When NaGeNbO5 (space group P21/c) is calculated with DFT (r2SCAN), the shear modulus G is 44.9 GPa, the elastic modulus is 114 GPa, the ν is 0.27, the theoretical density is 4.33 g cm⁻³, the modulus of hydrostatic compression is 73.4 GPa and the universal anisotropy factor A$_{U}$ is 0.94. We ran DFT (r2SCAN) on cubic Tl$_{2}$AgAlF$_{6}$ (space group Fm$\bar{3}$m) and found that its mean atomic volume is 15 Å^3/atom. When trigonal Ba$_{3}$CaTe$_{2}$O$_{9}$ (space group P$\bar{3}$m1) is calculated with DFT (r2SCAN), the lightness in the CIE L*a*b* color space is 35, the a* is 18, the b* is 0.00 and the CIELAB chroma is 18. We ran DFT (r2SCAN) on HfTa2Pd9 (space group I4/mmm) and found that its lightness in the CIE L*a*b* color space is 77, its a* is 2, its b* is -3 and its CIELAB chroma is 3. When orthorhombic TiV$_{2}$Pd (space group Ama2) is calculated with DFT (r2SCAN), the worst-axis ρ$_{0λ}$ is 30.8 ×10⁻¹⁶ Ω m² and the degree of transport spin polarisation is -2 %. We ran DFT (r2SCAN) on MgTaMn4 (space group F-43m) and found that its mean local plus induced spin moment per Mn atom is 2.23 μB. We ran hybrid DFT (HSE06) on triclinic LiEuP$_{3}$O$_{9}$ (space group P$\bar{1}$) and found that its calculated E$_{g}$ (direct) is 3.10 eV. We ran hybrid DFT (HSE06) on rhombohedral Ba$_{3}$PbRhO$_{6}$ (space group R$\bar{3}$c) and found that its calculated E$_{g}$^SOC is 0.00 eV. We ran DFT (r2SCAN) on cubic TiFeRuIr (space group F$\bar{4}$3m) and found that its enthalpy of formation is -0.6 eV/atom. We ran DFT (r2SCAN) on orthorhombic YPdAu$_{2}$ (space group Pmmn) and found that its average atomic basin volume of yttrium from Bader analysis is 13.6 Å³, its average atomic basin volume of palladium from Bader analysis is 19.0 Å³ and its average atomic basin volume of gold from Bader analysis is 21.4 Å³. When triclinic C$_{8}$H$_{15}$N$_{3}$S (space group P$\bar{1}$) is calculated with hybrid DFT (HSE06), the calculated VBM–CBM gap is 4.2 eV. When monoclinic Hf$_{4}$Cu$_{2}$Zn$_{5}$ (space group P2/m) is calculated with DFT (r2SCAN), the unscreened free-carrier plasma energy ħω_p is 3.29 eV, the lowest unscreened intraband plasma energy over electric-field directions is 2.40 eV, the lowest volume plasmon energy E$_{p}$ is 14.78 eV, the Q$_{LSP}$ (−ε′/ε″) at 633 nm is 0.34, the opaque-surface solar absorptance α$_{sol}$ is 38 % and the fraction of daylight transmitted by a 10-nm-thick film is 29 %. When orthorhombic SrSc$_{4}$Te$_{6}$ (space group Cmcm) is calculated with r2SCAN+rVV10, the NN Sc–Te separation is 2.86 Å and the NN Sr–Te separation is 3.24 Å. We ran r2SCAN+U on CoTi4(PO4)6 (space group R-3) and found that its m$_{e}$* in the ab plane is 24 m0 and its effective electron mass in the c direction is 29 m0. We ran DFT (r2SCAN) on CoZn15 (space group P-6m2) and found that its DOS at the Fermi level is 0.22 per eV per atom. We ran DFT (r2SCAN) on rhombohedral Ca$_{3}$Cu$_{7}$Al$_{2}$ (space group R$\bar{3}$m) and found that its width of the hyperbolic region is 0.00 eV and its average interband ε₂ between 800 and 2500 nm is 56.